Relaxed structures from a DFT study of B on Si's site at the Si core of the Frank partial of vacancy type in SiC (P63mc)

They can include metastable forms and reference structures, such as a clean host or a free molecule. Learned potentials proposed many of the starting structures, and made any amorphous part.

The defect in the dipole's cell (BC360Si359, net moment 1 μB), relaxed in r2SCAN:
720
Lattice="15.9459 -19.0004 0.0069 16.0182 19.0004 0.1043 0 0 12.3107" pbc="T T T"
C 14.196 -6.488 0.045
Si 24.797 -8.04 0.066
C 19.48 -6.544 0.062
Si 15.982 -5.928 0.059
Si 21.235 -5.863 0.066
C 16.031 -4.058 0.088
C 21.25 -3.999 0.081
C 10.71 -3.709 0.061
Si 17.794 -3.435 0.089
Si 12.551 -3.336 0.091
C 17.87 -1.562 0.112
Si 16.13 -0.933 0.129
Si 21.346 -0.88 0.141
C 16.116 0.932 0.147
C 8.989 2.863 0.114
C 14.29 3.411 0.143
C 19.474 3.429 0.118
Si 10.734 3.745 0.144
Si 21.239 3.977 0.112
Si 16.027 4.058 0.127
C 10.688 5.604 0.109
Si 7.117 5.746 0.064
C 21.27 5.839 0.1
C 16.008 5.931 0.107
Si 12.457 6.374 0.109
Si 17.768 6.573 0.098
C 7.126 7.654 0.063
C 12.467 8.253 0.091
C 17.767 8.464 0.084
Si 10.659 8.681 0.084
Si 15.99 9.078 0.085
C 10.662 10.563 0.068
C 12.695 -1.51 0.166
Si 10.983 -0.87 0.221
Si 14.384 1.551 0.178
Si 19.499 1.562 0.154
C 11.046 0.918 0.278
C 21.257 0.97 0.294
Si 9.225 1.022 0.389
Si 6.355 0.231 1.223
C 7.999 -3.319 1.406
Si 4.457 -2.307 1.424
C 4.492 -0.358 1.352
Si 0.785 0.324 1.444
C 16.779 -16.753 1.483
C 18.616 -14.2 1.524
C 13.225 -14.042 1.515
Si 15.026 -13.49 1.522
Si 20.405 -13.518 1.548
C 15.038 -11.571 1.545
C 9.714 -11.123 1.525
Si 13.282 -10.824 1.54
C 7.943 -8.394 1.505
Si 11.513 -8.15 1.54
C 6.165 -5.677 1.48
Si 7.97 -5.226 1.464
C 2.628 -2.902 1.455
C 6.349 2.285 1.479
Si 2.663 2.878 1.476
C 20.4 -11.587 1.573
Si 18.607 -10.995 1.561
C 18.598 -9.095 1.578
C 13.265 -8.932 1.555
C 23.924 -8.747 1.602
Si 16.829 -8.455 1.574
Si 22.118 -8.303 1.593
C 16.844 -6.566 1.595
C 22.117 -6.434 1.604
C 11.52 -6.267 1.555
Si 18.609 -5.935 1.603
Si 13.34 -5.832 1.586
Si 23.864 -5.704 1.604
C 18.644 -4.062 1.624
C 13.399 -3.983 1.626
C 23.839 -3.881 1.606
Si 15.184 -3.417 1.632
Si 20.394 -3.405 1.623
Si 9.819 -3.012 1.603
Si 25.489 -2.96 1.604
C 29.104 -2.932 1.591
C 20.476 -1.549 1.642
Si 24.18 -1.097 1.597
C 30.884 -0.306 1.57
C 25.025 0.55 1.561
Si 27.104 0.566 1.579
C 27.34 2.523 1.6
Si 29.175 3.023 1.6
C 22.032 3.207 1.645
Si 8.038 3.306 1.628
Si 23.83 3.703 1.61
C 8.028 5.217 1.615
C 23.899 5.577 1.614
C 18.635 5.936 1.64
Si 25.727 5.971 1.618
Si 9.777 6.096 1.64
Si 15.124 6.537 1.645
Si 20.411 6.504 1.632
C 9.796 7.98 1.625
Si 7.981 8.374 1.604
C 15.123 8.423 1.628
C 20.416 8.387 1.619
Si 23.988 8.714 1.616
Si 13.328 8.941 1.627
Si 18.654 9.076 1.62
C 13.318 10.841 1.611
C 18.641 10.975 1.607
Si 11.51 11.298 1.606
Si 22.201 11.412 1.604
Si 16.858 11.633 1.606
C 11.495 13.213 1.598
C 16.841 13.555 1.592
Si 13.215 14.088 1.594
Si 18.639 14.172 1.583
Si 14.967 16.754 1.576
C 15.279 -1.552 1.671
Si 13.552 -0.915 1.703
Si 18.719 -0.935 1.654
C 13.569 0.927 1.733
C 18.654 0.928 1.677
Si 16.934 1.564 1.687
B 21.654 1.658 1.672
C 11.679 3.321 1.694
C 16.886 3.441 1.668
Si 13.409 3.99 1.68
Si 18.63 4.063 1.657
C 13.371 5.841 1.651
C 9.953 -1.18 1.79
Si 11.83 1.506 1.792
C 8.767 -0.07 2.038
C 7.284 -0.561 2.607
Si 7.181 -2.511 2.9
Si 3.565 0.305 2.925
C 14.036 -16.691 3.027
Si 15.871 -16.097 3.028
Si 8.845 -7.853 3.043
C 8.833 -5.953 3.02
Si 5.313 -4.949 3.011
C 5.346 -3.004 2.972
C 1.717 -0.325 2.969
C 3.585 2.237 3.005
Si 5.404 2.908 3.027
C 15.911 -14.172 3.055
Si 17.711 -13.555 3.066
Si 12.375 -13.3 3.057
C 17.716 -11.636 3.094
C 12.379 -11.387 3.075
Si 15.941 -10.968 3.089
Si 21.264 -10.884 3.12
Si 10.63 -10.578 3.064
C 15.935 -9.073 3.107
C 21.252 -8.995 3.127
C 10.598 -8.685 3.071
Si 14.178 -8.366 3.1
Si 19.473 -8.432 3.122
Si 24.797 -8.04 3.142
C 14.196 -6.488 3.122
C 19.481 -6.544 3.14
C 24.798 -6.168 3.141
Si 15.983 -5.928 3.137
Si 21.235 -5.862 3.145
Si 10.661 -5.573 3.093
Si 26.519 -5.267 3.141
C 10.71 -3.709 3.138
Si 22.986 -3.31 3.15
C 26.489 -3.337 3.137
Si 28.151 -2.335 3.127
C 23.146 -1.415 3.15
Si 21.355 -0.875 3.141
C 28.034 -0.267 3.102
Si 29.953 0.358 3.106
C 21.286 0.974 3.064
Si 26.534 3.322 3.149
C 5.382 4.872 3.079
Si 7.117 5.746 3.141
C 7.126 7.654 3.141
C 10.662 10.563 3.145
C 21.304 10.842 3.145
C 15.974 10.981 3.148
Si 14.174 11.552 3.146
Si 19.538 11.584 3.143
C 14.147 13.494 3.134
C 19.529 13.505 3.125
Si 15.928 14.187 3.129
C 15.902 16.117 3.113
Si 17.727 16.75 3.096
C 16.032 -4.058 3.166
C 21.252 -3.997 3.157
Si 17.796 -3.434 3.168
Si 12.55 -3.336 3.169
C 17.873 -1.562 3.196
C 12.694 -1.511 3.246
Si 16.133 -0.933 3.212
C 16.122 0.931 3.238
Si 19.518 1.56 3.193
C 8.989 2.863 3.192
C 24.686 3.088 3.163
C 14.292 3.41 3.223
C 19.479 3.427 3.195
Si 10.734 3.745 3.222
Si 21.245 3.97 3.183
Si 16.029 4.058 3.208
C 26.593 5.24 3.158
C 10.688 5.604 3.187
C 21.273 5.834 3.163
C 16.009 5.931 3.187
Si 23.069 6.31 3.154
Si 12.457 6.374 3.187
Si 17.768 6.572 3.179
C 23.075 8.19 3.154
C 12.467 8.253 3.169
C 17.767 8.464 3.162
Si 10.659 8.681 3.162
Si 21.321 8.95 3.155
Si 15.99 9.078 3.163
Si 10.983 -0.871 3.3
Si 24.469 1.274 3.284
Si 14.388 1.551 3.264
C 11.046 0.918 3.358
Si 9.225 1.022 3.468
Si 6.355 0.231 4.301
C 4.492 -0.357 4.429
Si 7.97 -5.226 4.541
C 7.999 -3.319 4.484
C 2.627 -2.902 4.532
Si 4.457 -2.306 4.501
Si 0.789 0.324 4.519
C 16.782 -16.752 4.559
C 18.617 -14.199 4.601
C 13.233 -14.035 4.592
Si 15.031 -13.485 4.599
Si 20.406 -13.517 4.626
C 15.041 -11.568 4.623
C 9.73 -11.1 4.604
Si 18.607 -10.994 4.639
Si 13.284 -10.823 4.617
C 13.265 -8.931 4.632
C 7.944 -8.391 4.582
Si 11.512 -8.15 4.616
C 11.52 -6.267 4.632
C 6.165 -5.676 4.557
C 30.893 -0.305 4.642
Si 22.222 1.519 4.629
C 6.348 2.285 4.557
Si 2.664 2.879 4.553
C 20.401 -11.587 4.651
C 18.598 -9.094 4.655
C 23.924 -8.746 4.679
Si 16.831 -8.454 4.651
Si 22.117 -8.303 4.671
C 16.847 -6.563 4.673
C 22.117 -6.434 4.682
Si 18.613 -5.93 4.681
Si 13.34 -5.832 4.663
Si 23.865 -5.71 4.681
C 18.654 -4.054 4.701
C 13.4 -3.983 4.704
C 23.845 -3.891 4.683
Si 15.185 -3.417 4.711
Si 20.405 -3.384 4.694
Si 9.818 -3.012 4.681
Si 25.498 -2.979 4.679
C 29.11 -2.933 4.666
C 20.511 -1.514 4.704
Si 24.237 -1.103 4.677
Si 18.745 -0.932 4.729
C 25.358 0.421 4.672
Si 27.238 0.519 4.668
C 27.375 2.521 4.678
Si 29.192 3.03 4.679
Si 8.038 3.307 4.706
C 16.897 3.44 4.747
C 22.099 3.366 4.716
Si 23.878 3.807 4.697
Si 18.641 4.057 4.736
C 8.028 5.217 4.692
C 23.934 5.65 4.698
C 13.371 5.841 4.73
C 18.64 5.931 4.718
Si 25.753 6.004 4.699
Si 9.776 6.097 4.718
Si 15.125 6.537 4.723
Si 20.417 6.497 4.708
C 9.796 7.981 4.703
Si 7.981 8.375 4.682
C 15.122 8.423 4.706
C 20.419 8.383 4.695
Si 23.992 8.718 4.693
Si 13.328 8.941 4.705
Si 18.656 9.075 4.698
C 13.318 10.842 4.688
C 18.642 10.974 4.684
Si 11.509 11.299 4.683
Si 22.201 11.413 4.681
Si 16.858 11.632 4.684
C 11.495 13.216 4.674
C 16.841 13.555 4.669
Si 13.217 14.088 4.671
Si 18.638 14.173 4.66
Si 14.972 16.755 4.651
C 15.281 -1.553 4.751
Si 13.553 -0.916 4.782
C 13.571 0.926 4.814
C 18.724 0.932 4.751
Si 16.974 1.565 4.764
C 11.68 3.32 4.773
Si 13.41 3.99 4.759
C 9.952 -1.181 4.869
Si 11.831 1.506 4.872
C 8.766 -0.07 5.116
C 7.283 -0.561 5.685
Si 7.181 -2.511 5.978
C 1.718 -0.324 6.047
Si 3.565 0.306 6.003
C 14.049 -16.689 6.107
Si 15.877 -16.095 6.107
C 15.915 -14.17 6.133
Si 17.713 -13.553 6.144
Si 12.384 -13.296 6.136
Si 10.637 -10.568 6.145
Si 8.846 -7.851 6.121
C 8.832 -5.951 6.098
Si 5.312 -4.948 6.089
C 5.345 -3.003 6.05
C 3.586 2.238 6.083
Si 5.404 2.909 6.105
C 17.717 -11.634 6.171
C 12.383 -11.383 6.154
Si 15.943 -10.966 6.166
Si 21.264 -10.883 6.198
C 15.936 -9.071 6.184
C 21.252 -8.994 6.205
C 10.6 -8.677 6.151
Si 14.178 -8.365 6.177
Si 19.473 -8.43 6.2
Si 24.798 -8.039 6.22
C 14.198 -6.487 6.2
C 19.482 -6.541 6.217
C 24.8 -6.168 6.22
Si 15.984 -5.927 6.214
Si 21.236 -5.856 6.221
Si 10.661 -5.573 6.17
Si 26.523 -5.266 6.221
C 16.036 -4.056 6.243
C 21.256 -3.986 6.232
C 10.71 -3.709 6.216
Si 17.801 -3.431 6.244
Si 12.551 -3.337 6.247
Si 22.999 -3.314 6.224
C 26.498 -3.334 6.218
Si 28.171 -2.335 6.209
C 23.178 -1.42 6.222
Si 21.386 -0.897 6.249
C 28.113 -0.273 6.195
Si 29.983 0.355 6.194
Si 24.595 1.241 6.176
C 24.704 3.084 6.222
Si 26.558 3.325 6.223
C 5.382 4.872 6.157
C 26.603 5.248 6.234
Si 7.117 5.747 6.219
C 21.281 5.842 6.248
Si 23.075 6.331 6.234
C 7.126 7.655 6.218
C 23.076 8.205 6.233
C 12.467 8.253 6.247
C 17.768 8.463 6.239
Si 10.659 8.682 6.239
Si 21.321 8.954 6.232
Si 15.991 9.078 6.241
C 10.663 10.564 6.223
C 21.303 10.845 6.222
C 15.974 10.982 6.226
Si 14.174 11.552 6.224
Si 19.538 11.586 6.22
C 14.147 13.494 6.212
C 19.528 13.507 6.203
Si 15.928 14.188 6.206
C 15.903 16.118 6.191
Si 17.728 16.751 6.175
C 17.886 -1.558 6.269
C 12.694 -1.511 6.323
Si 16.143 -0.934 6.287
C 16.143 0.931 6.308
C 21.357 0.933 6.267
Si 14.401 1.55 6.337
Si 19.593 1.554 6.285
C 8.989 2.863 6.27
C 14.297 3.41 6.3
C 19.502 3.422 6.272
Si 10.734 3.745 6.3
Si 21.261 3.976 6.263
Si 16.035 4.056 6.285
C 10.688 5.604 6.264
C 16.011 5.93 6.263
Si 12.457 6.375 6.265
Si 17.771 6.571 6.255
Si 10.982 -0.871 6.377
C 11.045 0.917 6.435
Si 9.224 1.022 6.546
Si 6.354 0.231 7.379
C 4.491 -0.357 7.508
C 16.785 -16.751 7.64
C 6.164 -5.675 7.635
Si 7.97 -5.226 7.619
C 7.999 -3.319 7.561
C 2.627 -2.901 7.611
Si 4.456 -2.306 7.58
Si 0.794 0.325 7.602
C 6.348 2.286 7.635
Si 2.665 2.879 7.632
C 18.617 -14.198 7.679
C 13.237 -14.034 7.67
Si 15.034 -13.484 7.677
Si 20.406 -13.517 7.704
C 15.043 -11.566 7.701
C 20.401 -11.586 7.728
C 9.731 -11.097 7.681
Si 18.608 -10.993 7.717
Si 13.286 -10.821 7.696
C 18.598 -9.093 7.733
C 13.266 -8.929 7.71
Si 16.83 -8.453 7.729
C 7.945 -8.387 7.661
Si 22.117 -8.301 7.748
Si 11.514 -8.147 7.696
C 11.52 -6.265 7.71
Si 13.341 -5.831 7.741
C 29.115 -2.936 7.749
Si 24.247 -1.1 7.749
C 30.908 -0.305 7.731
C 25.359 0.43 7.684
Si 27.247 0.521 7.726
C 16.84 13.556 7.748
Si 18.638 14.174 7.739
Si 14.977 16.755 7.733
C 23.923 -8.745 7.757
C 16.847 -6.563 7.751
C 22.117 -6.431 7.759
Si 18.613 -5.93 7.758
Si 23.866 -5.71 7.76
C 18.654 -4.055 7.779
C 13.401 -3.982 7.781
C 23.848 -3.891 7.763
Si 15.186 -3.416 7.787
Si 20.405 -3.389 7.777
Si 9.818 -3.013 7.758
Si 25.502 -2.978 7.761
C 15.284 -1.552 7.824
C 20.513 -1.524 7.796
Si 18.751 -0.93 7.808
C 18.738 0.935 7.83
Si 16.985 1.564 7.839
C 27.382 2.523 7.755
Si 29.198 3.031 7.756
Si 8.038 3.307 7.783
C 11.68 3.32 7.849
C 16.902 3.439 7.823
C 22.102 3.354 7.81
Si 23.883 3.801 7.766
Si 13.411 3.989 7.835
Si 18.649 4.053 7.811
C 8.028 5.218 7.77
C 23.936 5.647 7.765
C 13.371 5.841 7.806
C 18.643 5.93 7.794
Si 25.755 6.006 7.774
Si 9.776 6.097 7.795
Si 15.125 6.537 7.799
Si 20.417 6.504 7.784
C 9.796 7.981 7.78
Si 7.981 8.376 7.76
C 15.123 8.423 7.783
C 20.418 8.388 7.773
Si 23.994 8.725 7.772
Si 13.328 8.941 7.782
Si 18.656 9.076 7.775
C 13.319 10.842 7.766
C 18.641 10.976 7.762
Si 11.51 11.299 7.761
Si 22.201 11.414 7.759
Si 16.858 11.633 7.762
C 11.496 13.215 7.754
Si 13.218 14.087 7.751
C 9.951 -1.181 7.946
Si 13.555 -0.916 7.857
C 13.575 0.926 7.886
Si 11.833 1.506 7.946
Si 22.229 1.502 7.907
C 8.765 -0.071 8.194
C 7.283 -0.561 8.762
C 5.346 -3.004 9.128
Si 7.181 -2.511 9.056
C 1.718 -0.324 9.13
Si 3.565 0.306 9.084
Si 24.509 1.263 9.112
C 14.045 -16.69 9.187
Si 15.875 -16.096 9.185
C 15.914 -14.17 9.212
Si 17.713 -13.554 9.222
Si 12.383 -13.296 9.212
C 17.717 -11.635 9.249
C 12.383 -11.383 9.231
Si 15.942 -10.967 9.245
Si 10.637 -10.569 9.222
C 10.6 -8.678 9.229
Si 8.846 -7.851 9.2
C 8.833 -5.951 9.177
Si 10.661 -5.573 9.249
Si 5.313 -4.948 9.167
C 3.586 2.238 9.162
Si 5.404 2.909 9.184
C 5.382 4.872 9.235
Si 21.264 -10.883 9.276
C 15.936 -9.071 9.262
C 21.252 -8.994 9.282
Si 14.178 -8.365 9.256
Si 19.473 -8.431 9.278
Si 24.798 -8.04 9.299
C 14.197 -6.487 9.278
C 19.482 -6.542 9.295
C 24.8 -6.169 9.299
Si 15.984 -5.927 9.292
Si 21.235 -5.857 9.301
Si 26.522 -5.267 9.3
C 16.035 -4.056 9.321
C 21.254 -3.988 9.316
C 10.711 -3.709 9.294
Si 17.8 -3.432 9.321
Si 12.551 -3.336 9.323
Si 22.995 -3.314 9.301
C 26.496 -3.336 9.3
Si 28.165 -2.334 9.287
C 17.884 -1.558 9.344
C 23.166 -1.419 9.295
C 28.091 -0.272 9.271
Si 29.972 0.355 9.273
C 8.988 2.863 9.347
C 24.703 3.092 9.291
Si 26.549 3.325 9.298
Si 21.252 3.986 9.343
C 26.603 5.248 9.309
C 10.688 5.604 9.341
Si 7.117 5.747 9.297
C 21.277 5.848 9.325
C 16.01 5.93 9.339
Si 23.074 6.33 9.307
Si 12.457 6.375 9.341
Si 17.771 6.571 9.33
C 7.126 7.655 9.296
C 23.076 8.204 9.308
C 12.467 8.253 9.324
C 17.768 8.464 9.316
Si 10.659 8.681 9.317
Si 21.321 8.953 9.31
Si 15.991 9.078 9.318
C 10.662 10.563 9.301
C 21.303 10.845 9.3
C 15.974 10.982 9.304
Si 14.174 11.552 9.303
Si 19.538 11.586 9.298
C 14.147 13.494 9.292
C 19.528 13.506 9.281
Si 15.928 14.188 9.286
C 15.903 16.118 9.273
Si 17.727 16.751 9.255
C 12.694 -1.511 9.398
Si 16.141 -0.934 9.362
Si 21.371 -0.901 9.354
C 16.139 0.932 9.38
C 21.303 0.928 9.449
Si 14.398 1.55 9.411
Si 19.561 1.555 9.389
C 14.295 3.41 9.375
C 19.495 3.424 9.355
Si 10.734 3.745 9.376
Si 16.033 4.057 9.359
Si 10.982 -0.871 9.453
C 11.045 0.917 9.51
Si 9.225 1.022 9.621
Si 6.355 0.23 10.457
C 7.999 -3.319 10.639
C 4.492 -0.357 10.586
C 16.78 -16.752 10.719
C 13.23 -14.037 10.748
C 7.943 -8.391 10.74
C 6.165 -5.676 10.713
Si 7.97 -5.226 10.697
C 2.628 -2.902 10.689
Si 4.457 -2.306 10.658
Si 0.786 0.324 10.683
C 25.267 0.454 10.709
C 6.349 2.285 10.712
Si 2.663 2.878 10.711
C 18.616 -14.2 10.757
Si 15.029 -13.487 10.755
Si 20.405 -13.517 10.781
C 15.04 -11.569 10.779
C 20.4 -11.587 10.806
C 9.729 -11.101 10.757
Si 18.607 -10.994 10.795
Si 13.283 -10.823 10.775
C 18.598 -9.094 10.811
C 13.265 -8.931 10.789
C 23.924 -8.747 10.835
Si 16.83 -8.454 10.807
Si 22.117 -8.303 10.826
Si 11.512 -8.15 10.776
C 16.845 -6.564 10.829
C 22.117 -6.435 10.836
C 11.519 -6.267 10.789
Si 18.612 -5.931 10.836
Si 13.34 -5.832 10.819
Si 23.864 -5.709 10.838
C 23.842 -3.89 10.841
Si 9.818 -3.012 10.836
Si 25.495 -2.977 10.84
C 29.107 -2.931 10.831
Si 24.224 -1.105 10.821
C 30.886 -0.306 10.814
Si 27.183 0.529 10.783
C 27.363 2.52 10.831
Si 29.184 3.027 10.832
Si 23.874 3.804 10.833
C 8.028 5.217 10.848
C 23.931 5.648 10.838
Si 25.751 6.002 10.848
Si 7.981 8.375 10.837
C 13.318 10.841 10.844
C 18.642 10.975 10.84
Si 11.509 11.299 10.839
Si 22.201 11.413 10.837
Si 16.858 11.633 10.84
C 11.495 13.215 10.833
C 16.841 13.555 10.826
Si 13.216 14.088 10.83
Si 18.639 14.173 10.817
Si 14.969 16.755 10.813
C 18.65 -4.056 10.857
C 13.399 -3.983 10.858
Si 15.184 -3.417 10.864
Si 20.4 -3.39 10.862
C 15.28 -1.552 10.9
C 20.498 -1.522 10.892
Si 13.553 -0.915 10.933
Si 18.735 -0.933 10.889
C 18.697 0.931 10.915
Si 16.957 1.565 10.92
Si 8.038 3.306 10.861
C 11.679 3.321 10.926
C 16.891 3.44 10.9
C 22.088 3.373 10.889
Si 13.41 3.99 10.911
Si 18.635 4.06 10.887
C 13.371 5.841 10.883
C 18.638 5.934 10.871
Si 9.776 6.096 10.873
Si 15.124 6.537 10.876
Si 20.414 6.501 10.864
C 9.796 7.981 10.858
C 15.122 8.423 10.86
C 20.418 8.386 10.852
Si 23.992 8.717 10.851
Si 13.328 8.941 10.86
Si 18.655 9.075 10.853
C 9.952 -1.18 11.023
C 13.57 0.927 10.959
Si 11.83 1.506 11.022
Si 22.159 1.534 11.069
C 8.766 -0.07 11.271
C 7.284 -0.561 11.84
Si 7.181 -2.511 12.133
Si 5.313 -4.949 12.244
C 5.346 -3.004 12.206
C 1.717 -0.325 12.206
Si 3.565 0.305 12.16
Si 24.422 1.284 12.152
C 3.585 2.237 12.239
C 14.031 -16.692 12.265
Si 15.869 -16.098 12.263
C 15.91 -14.173 12.29
Si 17.711 -13.555 12.3
Si 12.374 -13.301 12.291
C 17.715 -11.636 12.327
C 12.378 -11.387 12.31
Si 15.941 -10.969 12.322
Si 10.629 -10.579 12.303
C 15.935 -9.073 12.34
C 10.598 -8.685 12.309
Si 14.178 -8.366 12.334
Si 8.845 -7.854 12.278
C 8.833 -5.953 12.254
Si 10.661 -5.573 12.327
Si 5.404 2.908 12.261
C 5.382 4.872 12.313
C 15.902 16.117 12.349
Si 17.727 16.75 12.332
Si 21.264 -10.884 12.353
C 21.252 -8.995 12.36
Si 19.473 -8.432 12.355
C 24.798 -6.168 12.377
Si 26.518 -5.268 12.379
Si 22.983 -3.31 12.376
C 26.486 -3.34 12.378
Si 28.143 -2.334 12.367
C 23.138 -1.414 12.37
C 28.001 -0.266 12.356
Si 29.941 0.359 12.355
C 24.681 3.089 12.356
Si 26.526 3.322 12.37
C 26.592 5.239 12.386
Si 23.068 6.309 12.389
C 23.075 8.189 12.389
Si 21.321 8.95 12.389
C 21.304 10.842 12.378
C 15.973 10.981 12.381
Si 14.174 11.552 12.38
Si 19.538 11.584 12.376
C 14.147 13.494 12.369
C 19.529 13.505 12.358
Si 15.928 14.187 12.363
